| Formula | Case | Method | Remark | Bader charge on Y [e] | Q_Bader(ligands, total) [e] | Outward displacement of the Y atom [angstrom] | Minimum Y-surface bond length [angstrom] | no. of Y-surface bonds left |
|---|---|---|---|---|---|---|---|---|
| (010) facet of YF3 | top Y atom (originally bonded to 8 F) carrying 3 acac (the surface has 3 F fewer), 1.66 nm² surface cell | r²SCAN+rVV10 | a state may be metastable | 2.43 | -2.27 | 0.20 | 2.29 | 6 |